Calculated properties

When a (100) film of CuAg2Mg (about 10 Å thick ({110} on the underlying tetragonal axes), with Au for the outermost Ag) is calculated with vdW-DF, the workfunction is 3.8 eV.

When Ru2SrBGe2 (P4/mmm) is calculated with r2SCAN, the lattice parameter along the a axis is 4.179 Å and the c-axis length is 5.679 Å.

When AuPd2SrBa3 (R3m) is calculated with PET-OMAD-S (machine-learned potential), the isotropic shear modulus μ (Hill approximation) is 11.68 GPa, the VRH Young's modulus is 31.10 GPa, the Γ-point frequency of the computational cell's topmost phonon branch is 110.3 cm⁻¹, the energy of mixing ΔE_mix (reference states: Sr4Pd2Au and Ba4Pd2Au, both in space group R-3m) is 10.07 meV per atom, the ν_H is 0.332 and the speed of sound (longitudinal, polycrystalline) is 2.616 km s⁻¹.

When a sheet of 4H-CdBr2 (2 layers) is calculated with r2SCAN+D3(BJ), the EA is 3.8 eV.

When the (110) surface of Rb2PdF3Br (Amm2) (5.4 Å film) is calculated with r2SCAN+rVV10 (remark: doubtful: the cells may differ in a second way, such as a distortion that only some of them made, so their differences needn't come from the stated change), the calculated smallest valence-to-conduction band gap at the same k-point is 1.583 eV.

When neutral interstitial H in Ga2ZnAuSr (I-4m2) (25-atom cell, from the pure elements) is calculated with MACE-MPA-0 (machine-learned potential), the defect formation enthalpy ΔH_f is 0.0 eV.

We ran r2SCAN on As substituting for S (next to 2 Hg and 2 Zn) in ZnHg2Cd2S5 (I-4m2) (4% As) and found that its lattice parameter along the a axis is 4.076 Å, its c-axis length is 29.44 Å, its ⟨d⟩ from the doped site to its 4 NNs is 2.480 Å and its lattice volume change on a per-atom basis is 0.419 %.

We ran r2SCAN on the AlGa3Ba(1 0 0) surface (I4mm) (11.4 Å film) and found that its specific surface energy is 0.8 J/m^2.

When RbCl2 (P-1) is calculated with GW (G0W0 from r2SCAN), the calculated electronic band gap is 5.3 eV.

We ran r2SCAN on Ti substituting for vanadium (6-fold site) in V2Nb (P6_3/mmc) (1 in 24) and found that its electronic density of states near the Fermi level (within about 0.4 eV) is 1.058 states/eV per atom.

We ran vdW-DF2 on Ni12CoMn2 (C2/m) and found that its average volume per atom is 12 A^3/atom.

We ran r2SCAN+rVV10 on the YGe(0 0 1) surface (I4_1/amd) (5.3 Å film) and found that its workfunction is 2.8 eV.

We ran HSE06 on Br substituting for I in a sheet of NbO2I (12.5% Br) and found that its calculated widest DOS gap near the Fermi level E_F is 1.971 eV and its calculated energy of the lowest unoccupied state relative to the highest occupied state is 1.971 eV.

We ran r2SCAN on a neutral native Sc interstitial in InSc6S4 (P2_1/m) (44-atom cell, from the pure elements) and found that its defect formation enthalpy ΔH_f is 3.7 eV.

We ran HISS on a (110) film of IrMnTi4 (about 8 Å thick, with Pt for the outermost Ir) and found that its calculated electronic band gap is 0.0 eV.

When neutral Co on the Ga site (8-fold site) in Ga3Co4Fe (P4/mmm) (32-atom cell) is calculated with r2SCAN, the mean radial displacement of the defect's first coordination shell (positive outward) is -0.015 Å and the maximum atomic displacement in the host lattice is 0.025 Å.